First-principles data

When SZr (1 1 0) (space group P4/nmm) (5.1 Å thick layer) is calculated with DFT-PBE, the density of states N(E) averaged over approximately EF ± 0.2 eV is 0.574 states/eV per atom.

When hcp Tc (space group P6_3/mmc) is calculated with vdW-DF, the density of states N(E) averaged over approximately EF ± 0.2 eV is 1.076 states/eV per atom and the Fermi-surface average of vF is 4.812 10⁵ m/s.

We ran DFT (LDA) on MoPt2-type Ni2V and found that its density of states N(E) averaged over approximately EF ± 0.2 eV is 0.803 states/eV per atom and its Fermi-surface average of vF is 3.702 10⁵ m/s.

We ran DFT-PBEsol on AlB2Mn2 MAB phase (1 0 0) (7.2 Å thick layer) and found that its density of states N(E) averaged over approximately EF ± 0.2 eV is 0.611 states/eV per atom, its spin polarization P close to the Fermi level is 0.54 % and its largest single-site spin moment (m_max) is 2.249 μ_B.

We ran DFT-PBEsol on the (100) surface of Lu2Pd2In (space group P4/mbm) (3.8 Å film) (remark: doubtful: the k-mesh, or the interpolation on it, may be too coarse) and found that its density of states N(E) averaged over approximately EF ± 0.2 eV is 0.808 states/eV per atom.

We ran DFT-PBE on hcp Rh (0001) (space group P6_3/mmc) (17.5 Å thick layer) and found that its density of states N(E) averaged over approximately EF ± 0.2 eV is 1.896 states/eV per atom.

When a thin film exposing the (0001) face of Ag (ca. 7 Å thick, outermost silver exchanged for palladium) is calculated with DFT-PBEsol, the density of states N(E) averaged over approximately EF ± 0.2 eV is 0.957 states/eV per atom.

We ran revPBE on AsCaSY (space group P4/mmm) and found that its density of states N(E) averaged over approximately EF ± 0.2 eV is 0.034 states/eV per atom.

When Se4VZr (0 1 0) (space group Pc) (19.0 Å thick layer) is calculated with DFT-r2SCAN, the density of states N(E) averaged over approximately EF ± 0.2 eV is 0.332 states/eV per atom, the spin polarization P close to the Fermi level is 74.43 % and the largest single-site spin moment (m_max) is 1.651 μ_B.

When N3Nb2Ta (0 1 0) (space group Cm) (4.4 Å thick layer) is calculated with DFT-PBEsol, the density of states N(E) averaged over approximately EF ± 0.2 eV is 0.897 states/eV per atom.

We ran PBEsol+D3 on a (111) film of MgAg3 (about 9 Å thick) (remark: doubtful) and found that its density of states N(E) averaged over approximately EF ± 0.2 eV is 0.475 states/eV per atom.

When a thin film exposing the (100) face of SiSn (ca. 11 Å thick, outermost silicon exchanged for germanium) is calculated with DFT-PBE (remark: doubtful), the density of states N(E) averaged over approximately EF ± 0.2 eV is 0.385 states/eV per atom.